{"formula": "[Co(C5H8NO2)(H2O)4]+ in water", "case": "octahedral, quartet, ligand bound by 1 amine N and 1 carboxyl O; ligand, in any protonation state: L-prolinate", "xc": "B3LYP-D4/C-PCM with no outer waters", "distance from the Co center to the coordinated carboxyl oxygen [Å]": 2.053, "Co–N coordination bond length for the ligand's amine group [Å]": 2.125, "shortest Co–O(aqua) bond length [Å]": 2.133, "max. cobalt–water bond length r(Co–Ow) [Å]": 2.172}
{"formula": "Si", "case": "defect pair of carbon at an interstitial site and a substitutional indium impurity (C_i–In_Si), charge 0, spin 1/2, about Cs symmetry, nucleus: Si with 4 Si at 2.33 to 2.36 Å, 3.16 Å from the atom with the most spin, mean of 2 alike", "xc": "PBEsol on HSE06 geometries", "remark": "sensitive to the k-mesh; rough, as it's sensitive to the k-mesh; the isotropic part lacks core polarization", "isotropic hyperfine interaction with the ²⁹Si nucleus [MHz]": -14.1, "anisotropic HF interaction constant b for ²⁹Si (defined by A∥ = a + 2b) [MHz]": -3.06}
{"formula": "the gas-phase reaction CaCl2 → CaCl + Cl", "xc": "ωB97M-V//PBE0-D3(BJ)", "remark": "not checked against measurements", "bond dissociation enthalpy at 298 K [kJ/mol]": 491.7, "reaction free energy at 298 K and 1 bar [kJ/mol]": 457, "reaction free energy at 500 K and 1 bar [kJ/mol]": 431, "reaction free energy at 700 K and 1 bar [kJ/mol]": 405}
{"formula": "4-atom cobalt cluster adsorbed on θ-TaN(0001) whose next N sites are all filled by NH", "case": "most stable configuration found, no reaction with the surface", "xc": "r2SCAN+rVV10", "remark": "this method missed its lab check; a lower flat form between the capping groups may have been missed; rests on an intact structure that is metastable against reacting with the surface; the program warned about an electronic state; the slab's magnetism may be an artefact; a cluster changed between flat and heaped in this method; its magnetic state differs between methods; an idealized termination", "binding energy relative to separate adsorbed clusters of 2 and 2 atoms (positive if bound) [eV]": 1.61}